Computed values

Formula & Symmetry & Case & Method & Remark & Result \\
\hline
monoclinic Ge4SSe3 & Pm, monoclinic & +2% uniaxial strain along [010], other dimensions held & mBJ & doubtful & electron effective mass m* 0.32 m_e \\
cubic perovskite PbMoO3 & Pm-3m, cubic & - & PET-MAD-S 1.6 (machine-learned potential) & - & V/N 12.7 A^3/atom \\
TiNiAl6 & C2 & - & r2SCAN+rVV10 & - & average DOS within approximately ±0.4 eV of the Fermi level 0.385 states/eV per atom \\
CuCo2Al3 & I4/mmm & - & GGA-PBEsol & - & formation energy from the elements -0.48 eV/atom \\